Calculated properties

At the rev-vdW-DF2//r2SCAN+rVV10 level, the reaction In(CH3)3(g) + H* → In(CH3)2* + CH4(g) (exchange with a surface group; the molecule's C atom bonds to the surface group's H atom, and the rest of the molecule stays on the surface) at a surface N adatom on H-covered GaN(0001)-(2×2) surface with N adatoms (surface supercell of 1.05 nm²) (remark: not checked against measurements) shows an adsorption energy of the reactant before it reacts (negative values mean binding) of -0.77 eV, an energy of reaction between isolated reactants and isolated products of -0.79 eV, a reaction energy from separated reactants to adsorbed products, before desorption of -1.00 eV and a product desorption energy of 0.21 eV.

According to RPBE//r2SCAN+rVV10, the etch step (*Si)SiCl3 + HCl(g) → *SiH + SiCl4(g) (HCl breaking the last Si-Si back bond; once the site has reacted with 2 HCl) on H-terminated Si(111) with one H per top-layer Si atom (cell area 1.15 nm²) (remark: not checked against measurements) has a ΔE_ads before reaction (negative if bound) of 0.04 eV and an energy of the separated products relative to the separated reactants, at the most favourable site found of -1.93 eV.